PBEsol predicts that Fe5RuPd4 (space group Cmmm) (-1% biaxial strain parallel to (100)) has a net moment of 1.45 μB per atom. rev-vdW-DF2 gives Pu3Cd (space group P4mm) a net moment of 0.00 μB per atom. PBEsol+SOC predicts that CoNi (space group Pmma) (at 5 GPa) has a net moment of 1.17 μB per atom. In experiments on Co0.5Ni0.5 (alloy, fcc, Fm-3m) at ambient pressure, the saturation moment per atom is 1.173 μB (298 K). HSE06 predicts that half-Heusler TbPtBi (using the TbPtSb cell parameters) has a net moment of 2.00 μB per atom.